Computed values

[rev-vdW-DF2] CCHCH₂CCCHCHC* → CCH₂CHC* + CCHCHC* on CN-precovered Ru(0001) (2.0 CN/nm²), surface cell area 1.02 nm² (remark: this method missed its lab check on clean surfaces' barriers; close to its periodic image, so may depend on the cell's size): activation barrier from the adsorbed reactant = 0.87 eV, reverse activation barrier from the separately adsorbed products = 1.33 eV, energy of the transition state less that on the clean surface, both relative to the gas = 0.12 eV
[RPBE//rev-vdW-DF2] the reaction CH3CN* → CH3C* + N* on Al/Ni-terminated NiAl(110): activation barrier from the adsorbed reactant = 1.56 eV, energy of the transition state relative to the gas-phase reactant = 1.43 eV
[optB88-vdW//rev-vdW-DF2] AlH(CH₃)₂Cl(a) → Al(CH₃)₂Cl(a) + H(a) on CoAl(110)-Al/Co (remark: the same calculation in rev-vdW-DF2 missed its lab check; the barrier may be too low, as DFT didn't follow the whole path): activation barrier from the adsorbed reactant = 0.33 eV
[optB88-vdW//rev-vdW-DF2] elementary step CH₂NH₂* + * → CH₂NH* + H* on Mo(111) (remark: the same calculation in rev-vdW-DF2 missed its lab check): activation barrier from the adsorbed reactant = 0.94 eV
[rev-vdW-DF2] elementary step CH₃NCH₂O* + * → CH₃NCH₂* + O* on Cu(111) (remark: this method missed its lab check): activation barrier from the adsorbed reactant = 0.63 eV
[optB88-vdW//rev-vdW-DF2] decomposition step of surface-bound cyclic CH₂CH₂CH₂CH₂CH₂ to cyclic CH₂CH₂CH₂CH₂CH plus adsorbed H on Rh(211) (remark: the same calculation in rev-vdW-DF2 missed its lab check): activation barrier from the adsorbed reactant = 0.47 eV, energy of the transition state relative to the gas-phase reactant = -0.31 eV
[rev-vdW-DF2] *Mo(NH)(CO)₂ → *Mo(NH)(CO) + *CO on β-Mo₂N(001) (Mo/N-terminated) (remark: this method missed its lab check): activation barrier from the adsorbed reactant = 0.48 eV
[rev-vdW-DF2] breakup of surface-bound SiBrCH₃ into surface-bound SiCH₃ and Br fragments on (021)-oriented, Si-terminated C49 TiSi₂ (crystal axes chosen so that a < c < b) (remark: this method missed its lab check; the saddle is mainly another motion than the bond's breaking): activation barrier from the adsorbed reactant = 0.30 eV